Computed values

When the band of the twist of CH2 bonded to C and Si (mixed with the rock of CH3 bonded to C; the higher in wavenumber of 2 such; one mode per cell) at the reacting site after the step Si-H* + Si(nPr)Cl3 → Si-Si(nPr)Cl2* + HCl on Si(100)-(2×1), with one H on each dimer atom (1.2 nm² cell) is calculated with GGA-PBEsol (remark: the product may have lower forms), the harmonic wavenumber is 1173 cm-1.